gaseous BH2(NHMe) (name: (methylamino)borane) was studied in binary-encounter-Bethe (BEB) theory on G0W0 levels//ωB97X-D3(BJ) (remark: not checked against measurements), where its electron-impact ionisation rate coefficient for Maxwellian electrons at kT = 2 eV equals 1.3e-16 m³/s, its electron-impact ionisation rate coefficient for Maxwellian electrons at kT = 3 eV equals 1.3e-15 m³/s, its electron-impact ionisation rate coefficient for Maxwellian electrons at kT = 5 eV equals 9.4e-15 m³/s and its electron-impact ionisation rate coefficient for Maxwellian electrons at kT = 10 eV equals 5.3e-14 m³/s.

Within DFT-PBEsol, the band of the O-H stretch of hydrogen-bonded OH bonded to two Zr (3 modes per cell) at the reacting site before the step O-H* + SiMe3(NMe2) → O-SiMe3* + HNMe2 on hydroxylated m-ZrO2(001) with 7.5 bridging OH/nm² (1.1 nm² cell) is found to have a ⟨d⟩ of the stretching bonds of 0.994 Å.

the reaction Hf(CH3O)(MeCp)2(CH3)(NH2)* → Hf(CH3O)(MeCp)2(NH2)* + CH3* on Hf/N-terminated HfN(100) was studied in harmonic transition-state theory on RPBE//rev-vdW-DF2 (remark: only an estimate, as no saddle converged), where its lg(k_fwd/s⁻¹) at 200 °C equals 7.8, its lg(k_fwd/s⁻¹) at 300 °C equals 8.8, its lg(k_fwd/s⁻¹) at 400 °C equals 9.4 and its log10 kb (s⁻¹ per site, unit coverages) at 300 °C equals 0.2.

Within hybrid DFT (HSE06), oxygen-vacancy–sulfur complex near the interface of an amorphous HfO2 film on amorphous In2O3 (5.4 Å into the amorphous HfO2 from interface 1) (remark: one site in one model) is found to have a total spin moment in charge state +1 of 1 μB, a d(S–Hf), shortest bond of the S atom, q = +1 of 2.523 Å, an intrinsic atomic orbital (IAO) partial charge of S in charge state +1 of -0.16 e and a Hirshfeld spin moment of the S atom carrying the most spin, charge state +1 of 0.67 μB.

Al on Hf's site next to Ba on Hf's site in monoclinic HfO2 (P21/c) (charge -3) was studied in DFT (r2SCAN) (remark: such values missed their lab check), where its O 1s initial-state CLS (binding-energy scale, perfect-crystal reference) of one atom at a distance of 1.1 Å from the defect centre equals -1.73 eV, its O 1s initial-state CLS (binding-energy scale, perfect-crystal reference) of one atom at a distance of 2.0 Å from the defect centre equals -0.57 eV, its O 1s initial-state CLS (binding-energy scale, perfect-crystal reference) of one atom at a distance of 2.2 Å from the defect centre equals -0.64 eV, its O 1s initial-state CLS (binding-energy scale, perfect-crystal reference) of one atom at a distance of 2.8 Å from the defect centre equals -0.92 eV, its O 1s initial-state CLS (binding-energy scale, perfect-crystal reference) of one atom at a distance of 3.1 Å from the defect centre equals -0.90 eV and its O 1s initial-state CLS (binding-energy scale, perfect-crystal reference) of one atom at a distance of 3.3 Å from the defect centre equals -0.80 eV.

Within DFT (r2SCAN), an O atom (bonded to 3 Ga; 3.18 Å from the defect) at interstitial H (charge -1; as H on metal; nearest metals Ga at 1.5 Å, Ga at 2.7 Å, Ga at 2.8 Å, Ga at 2.9 Å and Ga at 3.1 Å) in amorphous In-Ga-O with In:Ga = 1:5 (remark: not checked against measurements; a learned potential made the glass; usually not the lowest form at this charge; without the cell's charged background, about 0.2 eV higher per unit of positive charge; with the core hole its sign may differ) is found to have an initial-state contribution to the O 1s binding energy shift from the average over O atoms in the defect-free film of -0.13 eV and an initial-state O 1s core-level binding energy shift relative to the same atom in the defect-free structure of -0.19 eV.

Within DFT (r2SCAN), N on O's site with added H near the interface of amorphous Al2O3 on amorphous In3GaZn2O8 (0.1 Å into the amorphous In3GaZn2O8 from interface 1) (remark: one site in one model; the glass itself may hold the carrier; the passivant doesn't stay bonded at the defect; includes a wider rearrangement of the stack; its depth differs with its charge; the same calculation in HSE06 missed its lab check) is found to have a defect level (+5/0) above EV of a-In3GaZn2O8 of 0.86 eV.

Within PBEsol ΔSCF on r²SCAN+rVV10 geometries, a C atom (in C13H17HfO; bonded to H, 2 C and Hf; one of 8 alike) of reacted Hf(MeCp)2Me(OMe) (split into C13H17HfO (on Mo and O) and CH3 (on Mo)) on Mo(110) slab with a p(2×1) array of O adatoms in threefold-coordinated hollows (½ monolayer) (coverage 0.55 per nm²) (remark: not checked against measurements; other products may be lower) is found to have a core-level C 1s binding-energy shift (relative to C bonded to H, 2 C and Hf in gaseous Hf(MeCp)2Me(OMe), a mean over 8 such atoms, after adding the adsorbate-free surface's work function) of -0.17 eV.

the reaction of ZnH(C2H5) with H2 to form ZnH2 and C2H6 in the gas phase was studied in CCSD(T)//ωB97X-D3(BJ), where its H(products) − H(reactants) at 298 K equals -30.3 kJ mol⁻¹.

An ordered monolayer of the carboxylic acid C7H5F9O2 (R-COOH → RCOO* + ½ H2, R = 1H,1H,2H,2H-perfluorohexyl) on bare Ag(111) (2.78 molecules per nm², 1 per cell) was studied in rev-vdW-DF2 (remark: this kind of calculation missed its lab check; such tilts were far too large), where its polar angle of the tail axis measured from the substrate normal equals 54 degrees.

Within RPBE on r²SCAN geometries, an extra Ta atom in amorphous Ru72B28 (relaxed from the largest voids, mean over sites) (remark: the same calculation in r2SCAN missed its lab check; a learned potential made the glass; other atoms move most in some hops; some hops end in hardly any well; single hops understate the barrier to diffusion) is found to have a minimum single-hop barrier of 2.10 eV.

Within optB86b-vdW on r²SCAN geometries, vacancy-mediated tin diffusion in niobium diboride (#191) (on Nb's site, paired with a vacancy of Nb) (remark: not checked against measurements; activation energies built on it missed their lab check) is found to have an in-plane migration barrier, (001) plane of 4.86 eV, an upper-bound activation energy for migration in three dimensions of 8.03 eV and a highest transition-state energy among the impurity hops, referenced to the ground-state impurity–vacancy complex of 0.88 eV.